{"formula": "gaseous Ag(PMe3)⁺", "case": "singlet, cation of: (trimethylphosphine)silver", "xc": "ωB97X-D3(BJ)", "charge on the Ag atom from Hirshfeld population analysis (HPA) [e]": 0.50, "Hirshfeld charge on the trimethylphosphine ligand [e]": 0.50}
{"formula": "gaseous AgCl(CNMe)", "case": "name: chloro(methyl isocyanide)silver", "xc": "ωB97X-D3(BJ)", "charge on the Ag atom from Hirshfeld population analysis (HPA) [e]": 0.28, "charge on the Cl atom from Hirshfeld population analysis (HPA) [e]": -0.46, "Hirshfeld charge on the methyl isocyanide ligand [e]": 0.19}
{"formula": "gaseous AgCp⁻", "case": "doublet, anion of: (cyclopentadienyl)silver", "xc": "ωB97X-D3(BJ)", "charge on the Ag atom from Hirshfeld population analysis (HPA) [e]": -0.20, "net Hirshfeld charge on the C₅H₅ ligand [e]": -0.80, "Hirshfeld ρ_s(Ag)": 0.89, "cyclopentadienyl ligand spin population from Hirshfeld analysis": 0.11}
{"formula": "gaseous AgCl(N2)⁻", "case": "doublet, in loosely held pieces, anion of: chloro(dinitrogen)silver", "xc": "ωB97X-D3(BJ)", "charge on the Ag atom from Hirshfeld population analysis (HPA) [e]": -0.36, "charge on the Cl atom from Hirshfeld population analysis (HPA) [e]": -0.60, "Hirshfeld ρ_s(Ag)": 0.92, "Hirshfeld ρ_s(Cl)": 0.07}